Simulation summary

## TaGe2 (P6222)
PBEsol + SOC results
resistivity ρ at 300 K: 40.0 μΩ cm
observed: resistivity = 70.5 μΩ cm (298 K)

## C14 Laves phase CsNa2 (P63/mmc)
r2SCAN results
superconducting critical temperature T_c at μ* = 0.10: 0.00 K
superconducting critical temperature T_c at μ* = 0.16: 0.00 K